Calculated properties

crystal	symmetry	system	method	remark	log10 of the hydrogen solubility (atoms per host atom) at 100 °C	log10 of the hydrogen solubility (atoms per host atom) at 400 °C	log10 of the hydrogen solubility (atoms per host atom) at 800 °C
CoSi	P2₁3	interstitial H, in equilibrium with H₂ at 1 bar, compound phases excluded	RPBE on rescaled r2SCAN geometries	not checked against measurements	-16.9	-11.1	-8.4
Ti₅Si₃	P6₃/mcm	interstitial H, in equilibrium with H₂ at 1 bar, compound phases excluded	r2SCAN+rVV10 on rescaled r2SCAN geometries	not checked against measurements; beyond the dilute limit, so only a formal value	5.5	1.2	-0.7
Ta4N3	I4/mmm	interstitial H, under 1 bar of H2, if no compound forms	r²SCAN	not checked against measurements	-3.4	-3.6	-3.6